compound; system; method; remark; result
amorphous HfO2 surface bearing 6.7 OH groups per nm²; "reaction O-H* + GaMe3 → O-GaMe2* + CH4 (GaMe3 = trimethylgallium) at a full inhibitor layer of (dimethylamino)trimethylsilane (bound by SiMe3(NMe2) + H* → SiC3H9* + C2H7N; 2.5 per nm²), 1.19 nm² cell"; rev-vdW-DF2//r²SCAN+rVV10; "not checked against measurements; one patch of a glass that a learned potential made"; "E_TS relative to the separated reactants 0.11 eV; E_a from the adsorbed state 0.52 eV; change in transition-state energy due to the inhibitor (inhibited − uninhibited, most favorable site on each) 0.54 eV; adsorbed-product state energy with respect to the isolated reactants -1.38 eV; reaction energy between isolated reactants and isolated products -1.41 eV"
methylated amorphous SiO2 (a model of SiOCH), with 2.8 Si-CH3 and 1.4 OH per nm², carrying the product of O-H* + Mo(PhEt)2 → O-Mo(PhEt)(PhEt·H)*; reaction Mo(PhEt)(PhEt·H)* + H2 → MoH(PhEt)* + PhEt·H2, 1.45 nm² cell; ωB97M-V//r²SCAN+rVV10; "not checked against measurements; one patch of a glass that a learned potential made; the precursor's own reaction is doubtful; the slab may have a lower form"; "adsorbed-product state energy with respect to the isolated reactants 0.74 eV; reaction energy between isolated reactants and isolated products 1.07 eV; product desorption energy 0.33 eV"
TiN(100) (clean surface); "tricarbonyl(trimethylenemethane)ruthenium adsorbed on a full inhibitor layer of diethyl disulfide (bound by Et2S2 → 2 C2H5S*; 2.8 per nm²), less one molecule per cell,, 1.78 nm² cell"; transition-state theory on optB88-vdW//r²SCAN+rVV10; "not checked against measurements; with estimated vibrations"; "activation energy for molecular desorption from the Arrhenius equation at 250 °C 0.88 eV; log10 k_des (k_des in s⁻¹) for desorption of the intact molecule at 150 °C 6.9; log10 k_des (k_des in s⁻¹) for desorption of the intact molecule at 250 °C 9.0; log10 k_des (k_des in s⁻¹) for desorption of the intact molecule at 350 °C 10.3"
clean Co(0001); reaction Ru(chd)(CO)3 → Ru(chd)(CO)2* + CO* (Ru(chd)(CO)3 = tricarbonyl(1,3-cyclohexadiene)ruthenium), 0.84 nm² cell; rev-vdW-DF2//r²SCAN+rVV10; "r2SCAN+rVV10 missed its lab check on barriers; a lower path may exist; a structure isn't fully relaxed"; "E_a from the adsorbed state 0.14 eV; E_TS relative to the separated reactants -2.45 eV"